{"compound": "interface of BaTiO3 with YIn0.5Sc0.5O3, pseudomorphic on Ba0.5Sr0.5TiO3(001)", "method": "a dielectric-dependent hybrid with spin–orbit coupling", "remark": "this method failed a lab check: barrier for electrons", "conduction band offset Ec(YSc0.5In0.5O3) − Ec(BaTiO3) [eV]": 2.80}
{"compound": "interface of Ge0.625Si0.375 with Ge0.375Si0.625, pseudomorphic on Ge(001)", "method": "HSE06 with spin–orbit coupling", "conduction band offset Ec(Si0.625Ge0.375) − Ec(Si0.375Ge0.625) [eV]": -0.243, "valence band offset Ev(Si0.375Ge0.625) − Ev(Si0.625Ge0.375) [eV]": 0.126, "calculated band gap of Ge0.625Si0.375 [eV]": 0.719, "calculated band gap of Ge0.375Si0.625 [eV]": 0.602}
{"compound": "InP/Hg0.25Cd0.75S0.4375Se0.5625 on Hg0.25Cd0.75S0.4375Se0.5625(110)", "method": "HSE06 with spin–orbit coupling", "remark": "this method failed a lab check: barrier for electrons", "conduction band offset Ec(Hg0.25Cd0.75S0.4375Se0.5625) − Ec(InP) [eV]": -0.344}
{"compound": "In0.25Ga0.75Sb/In0.375Al0.625Sb on In0.25Al0.75Sb(001)", "method": "HSE06 with spin–orbit coupling", "conduction band offset Ec(In0.375Al0.625Sb) − Ec(In0.25Ga0.75Sb) [eV]": 0.726, "valence band offset Ev(In0.25Ga0.75Sb) − Ev(In0.375Al0.625Sb) [eV]": 0.279, "calculated band gap of In0.25Ga0.75Sb [eV]": 0.244, "calculated band gap of In0.375Al0.625Sb [eV]": 1.25}